beta-KrF2 (at 1 GPa) was studied in r2SCAN+rVV10 (remark: doubtful), where its change in volume equals -4.825 %.
Within MACE-MPA-0 (machine-learned potential), rhombohedral SrCu2Cd (R-3m) is found to have an energy of formation of -0.10 eV per atom.